DFT results

## a-Si₃N₄ with 4.3 NH₂/nm² and 4.3 NH/nm², reaction RuO4 → RuO4* (in which the surface's Si-N bond parts) at a full inhibitor layer of HCOOH (bound by HCOOH + NH2* → CHO2* + NH3; 4.3 per nm²), less one molecule per cell,, lateral cell area 1.16 nm², under 10 Pa of gas
transition-state theory on optB88-vdW//r2SCAN+rVV10 results
remark: not checked against measurements; a higher saddle may lie on the way; from a constrained structure, not a true saddle; its edge-sharing tetrahedra may be unusually reactive; one patch of a glass that a learned potential made; the slab has a lower form; with estimated vibrations
log10(k/s⁻¹) from the adsorbed state at 250 °C: -13.4

## amorphous SiO₂ with 4.1×10¹⁴ OH/cm², reaction O-H* + RuO4 → O-RuO3(OH)* at a full inhibitor layer of HCOOH (bound by HCOOH + OH* → CHO2* + H2O; 4.1 per nm²), less one molecule per cell,, lateral cell area 1.45 nm², under 10 Pa of gas
transition-state theory on optB88-vdW//r2SCAN+rVV10 results
remark: not checked against measurements; one patch of a glass that a learned potential made; the slab has a lower form; with estimated vibrations
log10(k/s⁻¹) from the adsorbed state at 250 °C: -4.3

## Mo(C₆H₆)* on a-Al₂O₃ (7.2 OH/nm², formed via Mo(C₆H₆)₂ → Mo(C₆H₆)* + C₆H₆), reaction Mo(C6H6)* + H2 → MoH(C6H6)* + H* (with that H on an atom that held the fragment), lateral cell area 1.11 nm², under 10 Pa of gas
transition-state theory on optB88-vdW//r2SCAN+rVV10 results
remark: not checked against measurements; a lower path may exist; one patch of a glass that a learned potential made; the precursor's own reaction is doubtful; the saddle may be that of another motion; the slab has a lower form; with estimated vibrations
log10(k/s⁻¹) from the adsorbed state at 250 °C: -6.0

## clean W(110), reaction [C5H4N]* + HfI4 → I* + [C5H4N]HfI3* at a full inhibitor layer of pyridine (bound by pyridine → C5H4N* + ½ H2; 4.7 per nm²), less one molecule per cell,, lateral cell area 1.48 nm², under 10 Pa of gas
transition-state theory on optB88-vdW//r2SCAN+rVV10 results
remark: not checked against measurements; from a constrained structure, not a true saddle; the top may be a constrained point on the way into the layer; with estimated vibrations
log10(k/s⁻¹) from the adsorbed state at 250 °C: 1.4

## amorphous HfO2 with 6.7 OH per nm², reaction O-H* + HfCp(NMe2)3 → O-Hf(C5H5)(NMe2)2* + HNMe2 (HfCp(NMe2)3 = (cyclopentadienyl)tris(dimethylamido)hafnium) at a full inhibitor layer of methanesulfonic acid (bound by MeSO3H + OH* → CH3SO3* + H2O; 4.2 per nm²), 1.19 nm² cell, gas at 10 Pa
transition-state theory on rev-vdW-DF2//r2SCAN+rVV10 results
remark: not checked against measurements; a higher saddle may lie on the way; an unconfirmed saddle; one patch of a glass that a learned potential made; with estimated vibrations
log10(k/s⁻¹) from the adsorbed state at 250 °C: -20.2

## Cu2O(100) with 5.6 bridging OH per nm² (a model of copper's native oxide), reaction O-H* + MoCl5 → O-MoCl4* + HCl at a full inhibitor layer of aniline (bound by aniline + OH* → C6H6N* + H2O; 4.2 per nm²), 1.43 nm² cell, gas at 10 Pa
transition-state theory on rev-vdW-DF2//r2SCAN+rVV10 results
remark: not checked against measurements; the adsorbed precursor is ionized, so this holds only at about one per cell; with estimated vibrations
log10(k/s⁻¹) from the adsorbed state at 400 °C: -3.9

## clean Ru(0001), reaction [C4H9S]* + Ru(tmm)(CO)3 → [C4H9S]Ru(tmm)(CO)2* + CO (Ru(tmm)(CO)3 = tricarbonyl(trimethylenemethane)ruthenium) at a full inhibitor layer of butanethiol (bound by BuSH → C4H9S* + ½ H2; 5.7 per nm²), lateral cell area 1.57 nm², under 10 Pa of gas
transition-state theory on optB88-vdW//r2SCAN+rVV10 results
remark: not checked against measurements; from a constrained structure, not a true saddle; with estimated vibrations
log10(k/s⁻¹) from the adsorbed state at 250 °C: -51.4

## clean Mo(110), reaction Hf(NMe2)4 → C8H23HfN4* + H* (by C-H scission; Hf(NMe2)4 = tetrakis(dimethylamido)hafnium) at a full inhibitor layer of aniline (bound by aniline → C6H6N* + ½ H2; 2.6 per nm²), lateral cell area 1.54 nm², under 10 Pa of gas
transition-state theory on rev-vdW-DF2//r2SCAN+rVV10 results
remark: not checked against measurements; with estimated vibrations
log10(k/s⁻¹) from the adsorbed state at 250 °C: -5.1